Calculated properties

tetragonal Co1 Ti2 (space group I4/mcm, tetragonal), lattice fixed to that of Zr2Co by BEEF-vdW → lowest q = 0 optical phonon frequency ν_opt (minus sign if imaginary) -50.87 1/cm
orthorhombic Nb1 Si2 Ta1 W2 (space group Fmm2, orthorhombic) by r²SCAN → lowest q = 0 optical phonon frequency ν_opt (minus sign if imaginary) 99.18 1/cm
In3Al3NP5 (space group P3m1), +1.5% uniaxial strain along [1-100] by GFN1-xTB (tight binding) → lowest q = 0 optical phonon frequency ν_opt (minus sign if imaginary) 29.40 1/cm
tetragonal Rb4 S1 Se1 (space group P4/mmm, tetragonal) by PET-OMat-S (machine-learned potential) → lowest q = 0 optical phonon frequency ν_opt (minus sign if imaginary) 42.13 1/cm
monoclinic Ba2 Pb1 S1 Se3 Sn1 (space group Pm, monoclinic), -1% uniaxial deformation along [001] by PET-OMat-S (machine-learned potential) → lowest q = 0 optical phonon frequency ν_opt (minus sign if imaginary) 22.28 1/cm
rhombohedral S2 Se4 Zr3 (space group R3, rhombohedral), +2% strain along [0001], no Poisson relaxation by GFN1-xTB (tight binding) (remark: doubtful: it relaxed to a cell whose proportions differ from the given one's by over 8%) → lowest q = 0 optical phonon frequency ν_opt (minus sign if imaginary) 47.97 1/cm
monoclinic Ba1 O3 Pb1 (space group C2/m, monoclinic) by r²SCAN → lowest q = 0 optical phonon frequency ν_opt (minus sign if imaginary) 62.49 1/cm, mean electronic dielectric constant ε∞ 4.710, directionally averaged long-wavelength refractive index 2.170
monoclinic Ge1 Si3 (space group C2/m, monoclinic) by GGA-PBEsol → lowest q = 0 optical phonon frequency ν_opt (minus sign if imaginary) 79.62 1/cm
tetragonal Cu1 Pd2 (space group I4/mmm, tetragonal) by EAM (force field) → lowest q = 0 optical phonon frequency ν_opt (minus sign if imaginary) 118.0 1/cm
hexagonal Co1 Ni5 (space group P-62m, hexagonal) by GGA-PBEsol → lowest q = 0 optical phonon frequency ν_opt (minus sign if imaginary) 155.1 1/cm
trigonal Hf2 S6 Ti1 (space group P-3m1, trigonal), (0001) in-plane biaxial strain of -1% by HSE06+D3 → lowest q = 0 optical phonon frequency ν_opt (minus sign if imaginary) 14.71 1/cm
thortveitite-type In2Si2O7, -1% uniaxial deformation along [001] by SOGGA → lowest q = 0 optical phonon frequency ν_opt (minus sign if imaginary) 106.6 1/cm